DFT results

* low-cristobalite SiO2(101) (single-silanol coverage: 4.9 nm⁻²), band of the bend of CH bonded to two C and Ru (mixed with the C-C stretch of CH bonded to two C and Ru; the highest in wavenumber of 5 such; 2 modes per cell) at the reacting site before the step O-Ru(C5H5)* + H2O + H2O → O-Ru(OH)* + CpH + H2O (earlier: RuCp2 binds at O-H and loses Cp as CpH), computational cell 1.6 nm² in area: PBEsol (remark: not checked against measurements) infrared band strength per cell for out-of-plane polarisation 0.7 km/mol